Simulation summary

Within RPBE, the (112) surface of La2Ni4ZnSi3 (P-4m2) is found to have a RPBE adsorption energy of H of -0.43 eV, a ΔE_ads(OH) at the RPBE level of -0.87 eV and a RPBE adsorption energy difference ΔE_H − ΔE_OH of 0.44 eV.

Within RPBE, the (100) LiTi2O4 spinel surface (slab: large) is found to have a RPBE adsorption energy of H of 0.07 eV.

the (110) zinc-blende aluminium phosphide surface (F-43m, No. 216) was studied in RPBE, where its RPBE adsorption energy of H equals 0.70 eV.

the (111) LiPdPt6 surface (Fm-3m, No. 225) was studied in RPBE, where its RPBE adsorption energy of H equals -0.46 eV, its RPBE adsorption energy of O equals 1.08 eV and its RPBE adsorption energy difference E_ads(H) − E_ads(O) equals -1.55 eV.

Within RPBE, the (001) Bi2OSe2 surface (P4/nmm, No. 129) is found to have a RPBE adsorption energy of H of 1.24 eV.

the (02-21) Ti7Sn4 surface (R-3m, No. 166) was studied in RPBE, where its RPBE adsorption energy of H equals -1.13 eV, its ΔE_ads(OH) at the RPBE level equals -1.99 eV and its RPBE adsorption energy difference ΔE_H − ΔE_OH equals 0.86 eV.

Within RPBE, the (001) surface of Mg6Pt5Cu (P2/m) (slab: large) is found to have a RPBE adsorption energy of H of -0.31 eV, a ΔE_ads(OH) at the RPBE level of -0.70 eV and a RPBE adsorption energy difference ΔE_H − ΔE_OH of 0.39 eV.

Within RPBE, the (001) surface of Cu2HgGeTe3S (Cm) (remark: relaxed again to a volume 10% larger than its try's) is found to have a RPBE adsorption energy of H of 0.63 eV.